Calculations on wurtzite Si0.5Ge0.5 [#186] (at 2 GPa) with rSCAN yield a volume of 20.9 Å³/atom.

With DFT (PBEsol), we obtain for K2SnSe3 [#2] (-1.5% biaxial strain in the (001) plane) a volume of 32.2 Å³/atom.

With DFT (PBEsol), we obtain for CuAu-ordered Ga0.5Al0.5As (-1.5% biaxial strain in the (100) plane) a volume of 22.5 Å³/atom.

Calculations on ordered Mg0.5Zn0.5O [#123] (at 5 GPa) with DFT (PBEsol) yield a volume of 9.3 Å³/atom.

With r²SCAN-L, we obtain for Sc6As2PS3 [#12] a volume of 18.8 Å³/atom.

Calculations on Y3Lu3Al2O2 [#69] with r²SCAN+rVV10 yield a volume of 20.0 Å³/atom.

Calculations on Ta4Cu2Ni [#65] with r2SCAN meta-GGA yield a volume of 14.9 Å³/atom.

Calculations on InGaAs2 [Pmn21] with DFT (PBEsol) yield a volume of 25.3 Å³/atom.